Calculations on monoclinic Sc6Se2S3 (C2/m, #12) with PBEsol yield a ρ of 4.13 g/cc, a signed distance to the hull of all other phases (positive above) of 46 meV per atom and a DOS at the Fermi level of 0.46 per eV per atom.